Compound, Space group, Theory, Heat of formation [eV atom⁻¹], measured
RhPb2, I4/mcm, r²SCAN, -0.11, -
LaNi2Si2, I4/mmm, r²SCAN, -0.78, -
CsCu2Br3, Cmcm, r²SCAN+rVV10, -0.93, -
CaMg2Al20, Cmcm, r²SCAN, -0.01, -
LuScAl2O6, Pmn21, r²SCAN, -3.58, -
PtIn, Immm, r²SCAN, -0.56, -
Ir4In3GeB2, C2, r²SCAN, -0.22, -
ErTmIr2, Fm-3m, r²SCAN, -1.01, -
ScSBr, Pmmn, r²SCAN+D4, -2.12, -
K6PCl3, R3, r²SCAN+rVV10, -1.42, -
CaBiO2Br, Cmmm, GGA-PBEsol, -1.98, -
LiPtSn2, Fm-3m, r²SCAN, -0.32, -
K2ZnTe2, Ibam, r²SCAN+rVV10, -1.03, -
NaTa3N4, P-3m1, GGA-PBE, -0.88, -
SmIr3B2, P6/mmm, r²SCAN, -0.74, -
BaCdZnO3, Imm2, r²SCAN, -1.87, -
Ti4Nb3Al9, P4/mmm, r²SCAN, -0.40, -
Rh2AlSi, P4/mmm, r²SCAN, -0.88, -
ThCuAsO, P4/nmm, r²SCAN+rVV10, -2.14, -
Pt4Pb2Si, I4/mmm, r²SCAN, -0.45, -
Y2Zr3Si3, Cmcm, r²SCAN, -0.79, -
beta-AgVO3, Cm, r²SCAN+rVV10, -1.88, -
BaTh2Ir3, Cmcm, GGA-PBE, -0.69, -
CdI2, P21/c, r²SCAN+rVV10, -0.66, CdI2 (hexagonal): formation enthalpy -204.2 kJ/mol (298 K)